C2/m Al2O3(100) on P-42m AgIn5Se8(001)
functional: r2SCAN+rVV10 with HSE06 band edges
VBM of Al2O3 relative to AgIn5Se8: -2.01 eV
CBM of Al2O3 relative to AgIn5Se8: 3.44 eV

junction between In0.1875Al0.5625Ga0.25N and AlxGa1−xN (x = 0.1875) on GaN(0001)
functional: HSE06 + spin-orbit coupling
CBM of Al0.1875Ga0.8125N relative to In0.1875Al0.5625Ga0.25N: 0.0921 eV
calculated energy gap of In0.1875Al0.5625Ga0.25N: 3.52 eV
calculated energy gap of Al0.1875Ga0.8125N: 3.57 eV